Calculated properties

Compound; Space group; Case; Method; Remark; Equilibrium activation energy for diffusion by the vacancy mechanism, relative to its most stable site [eV]
Zr; P63/mmc; dissolved Ca; RPBE on r²SCAN geometries; the same calculation in r2SCAN missed its lab check on differences between solutes; 2.57